First-principles data

TaNbO4 [I41] by r2SCAN → ρ 8.00 g/cm3, decomposition energy ΔEd (compound minus competing phases) 47 meV per atom, E_coh 7.13 eV per atom
Y2Ir5B4 [Fmmm], (021) surface by PBEsol → surface energy per unit area 2.3 J/m^2
Zr4MoZn3 [Cmmm] by r2SCAN → formation energy per atom -0.3 eV per atom
Zn2SnSiP4 [I-4] by HSE06 → calculated direct gap Eg^dir 2.20 eV, ρ 3.99 g/cm3, decomposition energy ΔEd (compound minus competing phases) 8 meV per atom
Al2HfO5 [Cmcm], Mg replacing Al (MgAl) by r²SCAN, against HSE06's band edges → acceptor CTL w.r.t. VBM 1.37 eV, energy separation between the deepest defect level and the nearest band edge 1.37 eV
In4As3P [Pmm2], interstitial Co by r²SCAN+rVV10 → change in cell volume induced by one extra cobalt atom 10.1 Å^3, change in total magnetic moment of the cell on adding one Co atom 1.07 μB
Hf2GaC (10-10) [P63/mmc] by r2SCAN → WF 3.7 eV
V4Mo3Al [P4/mmm] by the RPA on formation and cohesion (on r²SCAN's orbitals) → formation energy from exact exchange plus RPA correlation (EXX+RPA) -0.15 eV per atom
N2S3O5 [P21/c], (100) surface by r²SCAN+rVV10 → surface energy per unit area 0.1 J/m^2
Li4Mo3O8 [C2], (001) surface by r²SCAN+U+rVV10 → VBM depth below vacuum 3.2 eV
VAl2 [I41/amd] by r2SCAN → net magnetic moment μ 0.0 μB per atom
Y3Ni5Al19 [Cmcm] by r²SCAN, from the Fermi surface → mean free-carrier plasma frequency ωpl 2.75 eV